Calculated properties

With r2SCAN+rVV10, we obtain for the reaction La(en)* + 3 F* → La vacancy + LaF3(en)(g) (en = ethylenediamine) at a top La atom (originally bonded to 9 F) on (0001) LaF3 surface (periodic surface cell, 1.33 nm² in area) (remark: not checked against measurements) a desorption energy of the etch product of 6.36 eV. With CCSD(T)//ωB97X-D3(BJ), we obtain for the reaction SnH2(NH3)(g) + e⁻ → SnH2⁻(g) + NH3(g) (remark: not checked against measurements) a thermochemical threshold energy at 0 K of -0.39 eV. With HSE06, we obtain for O incorporated on the C sublattice (OC) in 4H-SiC (4H polytype, charge +1, spin 1/2, on the hexagonal site of C, about Cs symmetry, nucleus: C with 4 Si at 1.85 to 1.88 Å, 1.85 Å from the atom with the most spin) a principal ¹³C hyperfine value (smallest in size) of -0.99 MHz, a principal ¹³C hyperfine value (middle in size) of -1.16 MHz, a principal ¹³C hyperfine value (largest in size) of 9.03 MHz and a core-polarization part of the isotropic ¹³C hyperfine coupling of -1.81 MHz. Calculations on F on O's site next to a vacancy of O in α-quartz SiO2 (space group P3221) (charge -1, atom: F with 1 Si at 1.72 Å, part of the defect) with HSE06 ΔSCF on r2SCAN geometries (remark: such values missed their lab check, which had only other elements) yield a core-level F 1s binding-energy shift (relative to F on O's site at charge +1) of -7.21 eV. With rev-vdW-DF2, we obtain for the bond scission of adsorbed CHOH that gives HCO* and H* on copper (111) (remark: this method missed its lab check) an activation barrier from the adsorbed reactant of 0.66 eV. With r2SCAN+rVV10, we obtain for a free-standing (001) film of 7 cation layers cut from rutile (P42/mnm) TiO2 (bare) (remark: not checked against measurements; the k-mesh can miss a band edge) an electron affinity (from the bulk band edge, mean of both faces) of 3.51 eV. With r2SCAN (VASP), we obtain for substitutional Fe on the Ga site at the (111) extrinsic stacking fault in GaAs (space group F-43m, No. 216) (in the q = 0 charge state) a relaxation volume (far from the fault) of -0.9 Å³. Calculations on the etch step (*N)SiF3 + H2O(g) → *NH + SiF3(OH)(g) (H2O breaking the last Si-N back bond; once the site has reacted with 2 HF) on β-Si3N4(0001) (OH: 6.0 nm⁻², NH: 6.0 nm⁻²) (simulation box with 1.50 nm² in-plane area) with rev-vdW-DF2//r2SCAN+rVV10 (remark: not checked against measurements; the surface is metastable, as it has a lower form) yield an adsorption energy before reaction (negative if bound) of -0.57 eV, a reaction energy (from the separated reactants to the separated products) of -0.38 eV, a reaction energy (from the separated reactants to the adsorbed products, before desorption) of -1.08 eV and a desorption energy of the gaseous product of 0.70 eV. Calculations on polar o-ZrO2 with 3.12% of the cations replaced by Mg and 1.56% of the O sites left vacant as compensation ((001) film with ε_xx = ε_yy = -2% in the film plane, one Zr31MgO63 SQS supercell, all polar units switched together via the tetragonal phase) with LDA (remark: not checked against measurements) yield a switching barrier of 25.5 meV per formula unit, an energy of the reversed state relative to the start, with the dopants left in place of 9.1 meV per formula unit and a spontaneous polarization (half the charge switched along c) of 56.4 μC/cm². Calculations on Cd incorporated on the W sublattice (CdW) in 2H-WSe2 with DD-RSH-CAM yield a zero phonon line (electron capture at charge 0) of 1.09 eV, a relaxation energy (electron capture at charge 0) of 0.06 eV, an emission peak if radiative (electron capture at charge 0) of 1.03 eV and an emission width at 300 K (electron capture at charge 0) of 0.13 eV. With rev-vdW-DF2, we obtain for solid Si5H8Cl4 (SMILES Cl[SiH2][Si]([SiH2]Cl)([SiH2]Cl)[SiH2]Cl) (molecular crystal, space group I-4, 1 formula unit per primitive cell) (remark: this method missed its lab check on differences between like compounds; probably too high, as the crystal has no thermal expansion or disorder; a very soft mode may overstate the entropy and pressure) a sublimation entropy at 298 K and 1 bar of 289 J/(mol K). Calculations on Hf-substituted ZnO (P63mc, Zn-site dopant fraction 6.25%, dopant concentration 2.6×10²¹ cm⁻³) (neutral dopants on a regular lattice, r2SCAN cell of the dopant-free crystal, SOC off) with r2SCAN (remark: not checked against measurements) yield a shift of the valence band edge on doping (aligned at the host's cores) of 0.042 eV, a spectral weight kept by the valence band edge of 67 %, a share of the valence band edge on Hf of 0.1 %, a shift of the conduction band edge on doping (aligned at the host's cores) of -0.163 eV, a spectral weight kept by the conduction band edge of 97 % and a share of the conduction band edge on Hf of 3.2 %.